DFT results

K3Tl2AuO2Te [P-4m2]; SevenNet-0 (machine-learned potential) (remark: without LO-TO splitting); highest zone-center phonon frequency 576 cm-1
tetragonal SrSnO3 [I4/mcm]; HSE06; computed band gap 3.50 eV; vs observed: SrSnO3 (perovskite, Pnma): optical gap = 4.06 eV
Cr2 Fe1 Ga1 N1 [P4/mmm, no. 123], (001) biaxial strain, ε = +1.2%; PBEsol+DMFT; largest lasting moment of a d shell in the paramagnet 1.108 μB; largest instantaneous moment of a d shell 2.196 μB
Ir7 Ni2 Rh1 [P3m1, no. 156], -3% axial strain in the [0001] direction; MACE-MPA-0 (machine-learned potential); volume 13.6 Å³/atom
cubic ScPb₂TaO₆; MACE-MPA-0+D3(BJ) (machine-learned potential); volume 13.6 Å³/atom
Er1 Pt4 Si3 Sr2 [P4̄m2, no. 115], (001) biaxial strain, ε = -2%; MACE-MPA-0 (machine-learned potential); volume 20.1 Å³/atom
C4H10N2O2 [Pnma], -0.8% biaxial strain in the (100) plane; rVV10; hole mass (harmonic mean over directions) 3.170 m_e; energy relative to the unstrained cell 0.155 meV/atom; mean in-plane stress, positive in tension -0.325 GPa
Li5 Mn1 Na3 O6 [Cmc2₁, no. 36]; PBE+U; largest spin moment on one atom 2.970 μB
Co1 Fe2 Ni5 [Pmmm, no. 47]; MEAM (force field); lowest optical phonon at the zone centre (negative if imaginary) 148.5 cm⁻¹
Bi1 S3 Sb3 Te3 [Imm2, no. 44], pressure: 6 GPa; MACE-MPA-0 (machine-learned potential); volume 25.4 Å³/atom
Co1 Ru1 W2 [P4/mmm, no. 123]; PBEsol; volume 13.7 Å³/atom
Bi1 N1 Ni1 O1 [P4/nmm, no. 129]; HSE06; density of states within about 0.2 eV of the Fermi level 0.110 states/eV per atom